Computed values

Nb3SnC in Cmcm
functional: r2SCAN
ρ_calc: 8.33 g/cc
formation energy with respect to competing phases: 18 meV atom⁻¹
E_coh: 6.45 eV/atom
DOS at EF: 0.55 per eV per atom

Ba3Bi2O8 in R-3m
functional: r2SCAN
ρ_calc: 6.59 g/cc
formation energy with respect to competing phases: 99 meV atom⁻¹
E_coh: 4.49 eV/atom

YMoO3 in Pnma
functional: r2SCAN+rVV10
ρ_calc: 6.43 g/cc
formation energy with respect to competing phases: 143 meV atom⁻¹
E_coh: 6.64 eV/atom

MgPd7Si2 in I4/mmm
functional: r2SCAN
ρ_calc: 8.99 g/cc
formation energy with respect to competing phases: 14 meV atom⁻¹
E_coh: 4.61 eV/atom
DOS at EF: 0.24 per eV per atom

Nb3AlC in Cmcm
functional: PBEsol
ρ_calc: 7.14 g/cc
formation energy with respect to competing phases: -1 meV atom⁻¹
DOS at EF: 0.42 per eV per atom

Sr2Nb5O9 in P4/mmm
functional: PBEsol
ρ_calc: 6.37 g/cc
formation energy with respect to competing phases: 41 meV atom⁻¹
DOS at EF: 0.17 per eV per atom

Ta18RhGe11 in C2, spin-paired calculation
functional: r2SCAN
ρ_calc: 13.96 g/cc
E_coh: 6.73 eV/atom
DOS at EF: 0.399 per eV per atom

Zr3NiO in Cmcm
functional: r2SCAN
ρ_calc: 7.21 g/cc
formation energy with respect to competing phases: -25 meV atom⁻¹
E_coh: 6.31 eV/atom
DOS at EF: 0.63 per eV per atom

Er3Ni6Si2 in Im-3m
functional: r2SCAN
ρ_calc: 9.34 g/cc
formation energy with respect to competing phases: -15 meV atom⁻¹
DOS at EF: 0.25 per eV per atom

CrVO4-type InVO4
functional: r2SCAN
ρ_calc: 4.69 g/cc
formation energy with respect to competing phases: -44 meV atom⁻¹
E_coh: 5.33 eV/atom
expt.: InVO4 (phase not stated): density 4.61 g/cm³ (crystalline phase)

PtCd2In in P4_2/mnm
functional: r2SCAN+rVV10
ρ_calc: 9.92 g/cc
formation energy with respect to competing phases: 62 meV atom⁻¹
E_coh: 3.17 eV/atom
DOS at EF: 0.25 per eV per atom

Co3Pd5 in P4/mmm
functional: r2SCAN
ρ_calc: 10.87 g/cc
formation energy with respect to competing phases: 28 meV atom⁻¹
E_coh: 4.33 eV/atom
DOS at EF: 1.14 per eV per atom